W substituting for Ti at the coincidence interface of C54 TiSi2(001) with bcc Ta(110), one solute atom per 1.18 nm², matched at 6:15 surface cells, rotated by 10.7°, Ta strained by 1.6% and 0.2%, with a the shortest axis and c the longest; r2SCAN (remark: not checked against measurements; an idealized interface, with no sites tried inside the Ta; the conductor would break within itself first); EFS^seg, bulk TiSi2 substitutional site to TiSi2 fracture surface (negative if bound): 0.05 eV